1. Ca3AuSn3Ge2 in P-62m: DFT (r2SCAN) imaginary part of the interband dielectric function at 0.5 eV 59, imaginary part of the interband dielectric function at 0.75 eV 44, imaginary part of the interband dielectric function at 1 eV 35, imaginary part of the interband dielectric function at 1.25 eV 28, imaginary part of the interband dielectric function at 1.5 eV 23, imaginary part of the interband dielectric function at 2 eV 21
2. AgAu5Si in P4/mmm: DFT (r2SCAN) real part of the relative permittivity at 633 nm -18, ε″(633 nm) 12
3. RbTl3I4 in Cmmm: r2SCAN shifted to the HSE06 gap + SOC theoretical energy difference ΔE (absorption onset minus band gap) 0.08 eV, photon energy hν at the 10 per micron onset of direct absorption 3.20 eV, α_dir(589 nm) 0.00 per μm, limiting efficiency of a 0.5-micrometre-thick solar cell based on the direct absorption spectrum 11.9 %
4. Cs2PbV3F12 in C2/m: r2SCAN+U energy above the ground-state hull 5 meV atom⁻¹, crystal density 4.68 g/cc, formation energy per atom including spin-orbit coupling -3.071 eV atom⁻¹